| compound | symmetry | functional | result |
|---|---|---|---|
| β-Nb2CuO6 | - | DFT (r2SCAN) | highest phonon frequency 908 cm-1; highest longitudinal phonon frequency at gamma 908 cm-1; mean phonon frequency 373 cm-1; Debye temperature of the mean phonon frequency 715 K; widest phonon gap 0 cm-1; zero point energy 69.4 meV/atom |
| Zr2Ni2AlBi | I-42d | DFT (r2SCAN) | highest phonon frequency 325 cm-1; mean phonon frequency 187 cm-1; Debye temperature of the mean phonon frequency 360 K; widest phonon gap 21 cm-1; zero point energy 34.9 meV/atom; isochoric specific heat at 298 K 0.259 J/(g K) |
| CrAl2InS6 | #15 | DFT (r2SCAN) | highest phonon frequency 512 cm-1; highest longitudinal phonon frequency at gamma 512 cm-1; mean phonon frequency 252 cm-1; Debye temperature of the mean phonon frequency 484 K; widest phonon gap 28 cm-1; zero point energy 46.9 meV/atom |
| Ba2Sc2O5 | P4/mmm | DFT (r2SCAN) | highest phonon frequency 800 cm-1; highest longitudinal phonon frequency at gamma 800 cm-1; mean phonon frequency 282 cm-1; Debye temperature of the mean phonon frequency 540 K; widest phonon gap 78 cm-1; zero point energy 52.4 meV/atom |
| Bi2Te2S | P21/m | r2SCAN+rVV10 | highest phonon frequency 262 cm-1; highest longitudinal phonon frequency at gamma 262 cm-1; mean phonon frequency 100 cm-1; Debye temperature of the mean phonon frequency 193 K; widest phonon gap 33 cm-1; zero point energy 18.7 meV/atom |
| SnMgAsP | #9 | r2SCAN+rVV10 | highest phonon frequency 375 cm-1; highest longitudinal phonon frequency at gamma 375 cm-1; mean phonon frequency 204 cm-1; Debye temperature of the mean phonon frequency 391 K; widest phonon gap 31 cm-1; zero point energy 37.9 meV/atom |
| BiB3F12 | #176 | DFT (r2SCAN) | highest phonon frequency 1337 cm-1; mean phonon frequency 433 cm-1; Debye temperature of the mean phonon frequency 831 K; widest phonon gap 208 cm-1; zero point energy 80.5 meV/atom; isochoric specific heat at 298 K 0.593 J/(g K) |
| PtRb2F6 | #164 | DFT (r2SCAN) | highest phonon frequency 604 cm-1; highest longitudinal phonon frequency at gamma 604 cm-1; mean phonon frequency 243 cm-1; Debye temperature of the mean phonon frequency 466 K; widest phonon gap 254 cm-1; zero point energy 45.1 meV/atom |
| Rb3Al2P3O12 | #36 | DFT (r2SCAN) | highest phonon frequency 1232 cm-1; highest longitudinal phonon frequency at gamma 1232 cm-1; mean phonon frequency 461 cm-1; Debye temperature of the mean phonon frequency 884 K; widest phonon gap 189 cm-1; zero point energy 85.7 meV/atom |
| zero-dimensional perovskite PbCs4Br6 | #167 | r2SCAN+rVV10 | highest phonon frequency 131 cm-1; highest longitudinal phonon frequency at gamma 131 cm-1; mean phonon frequency 68 cm-1; Debye temperature of the mean phonon frequency 130 K; widest phonon gap 0 cm-1; zero point energy 12.6 meV/atom |
| MgB2F8 | #12 | r2SCAN+rVV10 | highest phonon frequency 1319 cm-1; highest longitudinal phonon frequency at gamma 1318 cm-1; mean phonon frequency 460 cm-1; Debye temperature of the mean phonon frequency 883 K; widest phonon gap 213 cm-1; zero point energy 85.6 meV/atom |
| Li2SiF6 | P321 | DFT (r2SCAN) | highest phonon frequency 847 cm-1; highest longitudinal phonon frequency at gamma 847 cm-1; mean phonon frequency 381 cm-1; Debye temperature of the mean phonon frequency 730 K; widest phonon gap 108 cm-1; zero point energy 70.8 meV/atom |